First-principles data

binary-encounter-Bethe (BEB) theory on Hartree-Fock orbitals with an ωB97M-V threshold predicts that gaseous YCl2(SH) (name: dichloro(sulfanyl)yttrium) (remark: not checked against measurements; Hartree-Fock's electronic state may differ from DFT's) has a peak total electron-impact ionization cross section of 14.1 Å² and an electron energy at the peak of the ionization cross section of 67 eV.
binary-encounter-Bethe (BEB) theory on Hartree-Fock orbitals with an ωB97M-V threshold gives gaseous TaF3(NH2) (name: amidotrifluorotantalum) (remark: not checked against measurements; Hartree-Fock's electronic state may differ from DFT's) a peak total electron-impact ionization cross section of 8.91 Å² and an electron energy at the peak of the ionization cross section of 104 eV.
binary-encounter-Bethe (BEB) theory on Hartree-Fock orbitals with an ωB97M-V threshold predicts that gaseous GeH2(OH)2 (name: dihydroxygermane) (remark: not checked against measurements) has a peak total electron-impact ionization cross section of 7.09 Å² and an electron energy at the peak of the ionization cross section of 84 eV.
binary-encounter-Bethe (BEB) theory on Hartree-Fock orbitals with an ωB97M-V threshold gives gaseous Fe(dmbd)(CO)2 (name: dicarbonyl(2,3-dimethylbutadiene)iron) (remark: not checked against measurements; Hartree-Fock's electronic state may differ from DFT's; a ground state's spin is unsure) a peak total electron-impact ionization cross section of 21.5 Å² and an electron energy at the peak of the ionization cross section of 86 eV.
binary-encounter-Bethe (BEB) theory on Hartree-Fock orbitals with an ωB97M-V threshold gives gaseous W(C2H4)(CO)5 (name: pentacarbonyl(ethylene)tungsten) (remark: not checked against measurements; its ionization threshold is unsure; Hartree-Fock's electronic state may differ from DFT's) a peak total electron-impact ionization cross section of 22.9 Å² and an electron energy at the peak of the ionization cross section of 86 eV.
binary-encounter-Bethe (BEB) theory on Hartree-Fock orbitals with an ωB97M-V threshold predicts that gaseous FeI (name: iron monoiodide) (remark: not checked against measurements; Hartree-Fock's electronic state may differ from DFT's; a ground state's spin is unsure) has a peak total electron-impact ionization cross section of 9.45 Å² and an electron energy at the peak of the ionization cross section of 52 eV.
binary-encounter-Bethe (BEB) theory on Hartree-Fock orbitals with an ωB97M-V threshold gives gaseous SiCl2Br (name: bromodichlorosilyl radical) (remark: not checked against measurements) a peak total electron-impact ionization cross section of 12.6 Å² and an electron energy at the peak of the ionization cross section of 66 eV.
binary-encounter-Bethe (BEB) theory on Hartree-Fock orbitals with an ωB97M-V threshold predicts that gaseous Mo(NtBu)(NMe2) (name: (tert-butylimido)(dimethylamido)molybdenum) (remark: not checked against measurements; Hartree-Fock's electronic state may differ from DFT's) has a peak total electron-impact ionization cross section of 25.2 Å² and an electron energy at the peak of the ionization cross section of 75 eV.